DFT results

formula  space group  case  functional  remark  surface energy per unit area [J m-2]
Ti7Ni6  R-3m  (10-11) surface, 8.2 Å film  MEAM (force field)  -  2.67
trigonal ZnVSrF₆  P312, No. 149  (112̄0) face, t_film = 10.8 Å  HISS  doubtful: it includes the strain energy of another functional's geometry  0.63
ZrMoO4  I41/amd  (110) surface, 8.8 Å film  LDA  doubtful: it includes the strain energy of another functional's geometry  1.76
hexagonal GaZnZr₄C₂  P6̄m2, No. 187  (112̄0) face, t_film = 4.9 Å  r2SCAN+SOC  doubtful: it includes the strain energy of another functional's geometry  2.00
tetragonal ZrMgN₂  I4₁/amd, No. 141  (101) face, t_film = 16.0 Å  r²SCAN  -  1.64
NbCo  P63/mmc  (10-10) surface, 4.3 Å film  HSE06  doubtful: it includes the strain energy of another functional's geometry  2.03
tetragonal CoSc₂Si₂  P4/mbm, No. 127  (100) face, t_film = 9.1 Å  HSE06  doubtful: it includes the strain energy of another functional's geometry  1.93
orthorhombic ZrKF₅  Immm, No. 71  (001) face, t_film = 4.6 Å  vdW-DF2  doubtful: it includes the strain energy of another functional's geometry  0.23
hexagonal AlNi₃Ta₂  P6₃/mmc, No. 194  (101̄0) face, t_film = 4.2 Å  PBEsol  -  2.83
monoclinic MoCrY₂CSi₂  Cm, No. 8  (010) face, t_film = 7.4 Å  HSE06  doubtful: it includes the strain energy of another functional's geometry  2.18
spinel MnO₂  -  (001) face, t_film = 4.0 Å  vdW-DF2  not the ground state; doubtful: it includes the strain energy of another functional's geometry  0.99
Ga4BAs3Sb2  R3m  (11-20) surface, 8.0 Å film  r²SCAN  -  0.61
RuNi8  I4/mmm  (110) surface, 10.5 Å film  PET-OMat-S (machine-learned potential)  -  2.30
orthorhombic Sc₇Ge₂Te₂  Imm2, No. 44  (010) face, t_film = 6.9 Å  optB88-vdW  doubtful: it includes the strain energy of another functional's geometry  1.56
cubic RhIrMnHf  F4̄3m, No. 216  (110) face, t_film = 6.6 Å  HSE06  doubtful: it includes the strain energy of another functional's geometry  2.17
monoclinic Ru₅Nb₂Ti₃  P2/m, No. 10  (110) face, t_film = 11.2 Å  HSE06  doubtful: it includes the strain energy of another functional's geometry  2.81
cubic AlZnCuPd  F4̄3m, No. 216  (110) face, t_film = 6.3 Å  r²SCAN  -  1.36
orthorhombic Hf₂N  Pnnm, No. 58  (001) face, t_film = 4.8 Å  HISS+SOC  doubtful: it includes the strain energy of another functional's geometry  2.61
orthorhombic Mg₂C₃  Pnnm, No. 58  (001) face, t_film = 7.4 Å  AM05  doubtful: it includes the strain energy of another functional's geometry  1.13
hexagonal HfBeSi  P6₃/mmc, No. 194  (112̄0) face, t_film = 5.5 Å  LDA  doubtful: it includes the strain energy of another functional's geometry  2.62
trigonal MoNbCr₂N₄  P3m1, No. 156  (112̄0) face, t_film = 7.0 Å  PBEsol  -  2.65
YScCS  P63mc  (11-20) surface, 8.9 Å film  PET-OMat-S (machine-learned potential)  -  1.47
La5P4Sb  C2/m  (100) surface, 6.2 Å film  HSE06  doubtful: it includes the strain energy of another functional's geometry  1.49
tetragonal BiSc₃Te₂  I4/mmm, No. 139  (110) face, t_film = 11.7 Å  HSEsol  doubtful: it includes the strain energy of another functional's geometry  0.42
tetragonal NbTi₂CN₂  I4mm, No. 107  (100) face, t_film = 9.1 Å  r2SCAN+D3(BJ)-ATM  -  3.32
Ti4GaSn  P-6m2  (11-20) surface, 9.2 Å film  PET-OMAD-S (machine-learned potential)  -  1.62
In2ZrTe3  C2/m  (010) surface, 12.8 Å film  HSE06  doubtful: it includes the strain energy of another functional's geometry  0.43
orthorhombic CoTa  Cmcm, No. 63  (110) face, t_film = 12.7 Å  PBEsol  -  2.85
Hf5CN4  I4/mmm  (001) surface, 11.3 Å film  N12  doubtful: it includes the strain energy of another functional's geometry  1.73
monoclinic VCoS₃  P2₁/m, No. 11  (100) face, t_film = 5.8 Å  r²SCAN  -  0.87
tetragonal Si₄CGe₃  I4̄2m, No. 121  (100) face, t_film = 7.9 Å  PBEsol  -  1.38
monoclinic Ga₃AuHf₃  C2/m, No. 12  (001) face, t_film = 12.5 Å  PET-OMat-S (machine-learned potential)  -  1.83